First-principles data

r2SCAN run on rhombohedral palladium fluoride PdF3 (space group R-3c, rhombohedral), +3.6% biaxial strain in the (10-10) plane (remark: doubtful) finished: energy difference ΔE with respect to the unstrained lattice = 6.998 meV atom⁻¹
PET-OMAD-S (machine-learned potential) run on monoclinic cesium copper arsenide CsCuAs (space group C2/m, monoclinic), -0.5% biaxial strain in the (100) plane finished: energy difference ΔE with respect to the unstrained lattice = 0.264 meV atom⁻¹, mean biaxial stress (tension positive) = -0.285 GPa
MACE-MPA-0 (machine-learned potential) run on orthorhombic CsPbBr3 (space group Pnma), -1.6% uniaxial strain along [010] finished: energy difference ΔE with respect to the unstrained lattice = 0.590 meV atom⁻¹, σ (uniaxial, tension positive) = -0.288 GPa
vdW-DF2 run on tetragonal gallium tin telluride Ga2SnTe (space group I-42d, tetragonal), +3% uniaxial strain along [100] finished: energy difference ΔE with respect to the unstrained lattice = 2.786 meV atom⁻¹, σ (uniaxial, tension positive) = 0.890 GPa
GAM run on cubic HfRuRhIn intermetallic (space group P-43m, cubic), +3% biaxial strain in the (111) plane finished: energy difference ΔE with respect to the unstrained lattice = 31.12 meV atom⁻¹, mean biaxial stress (tension positive) = 9.914 GPa
PET-OMAD-S+D3(BJ) (machine-learned potential) run on tetragonal perovskite KNbO3, +2% biaxial strain in the (110) plane finished: energy difference ΔE with respect to the unstrained lattice = 7.757 meV atom⁻¹, mean biaxial stress (tension positive) = 4.758 GPa
PET-OMat-S (machine-learned potential) run on tetragonal nickel gallium phosphide Ni5GaP (space group P4/mmm, tetragonal), -0.8% biaxial strain in the (100) plane finished: energy difference ΔE with respect to the unstrained lattice = 1.244 meV atom⁻¹, mean biaxial stress (tension positive) = -2.176 GPa
PET-OMAD-S+D3(BJ) (machine-learned potential) run on AgCN (space group R3m), -0.5% biaxial strain in the (11-20) plane (remark: doubtful: it relaxed to a cell whose proportions differ from the given one's by over 8%) finished: energy difference ΔE with respect to the unstrained lattice = 0.575 meV atom⁻¹, mean biaxial stress (tension positive) = -1.266 GPa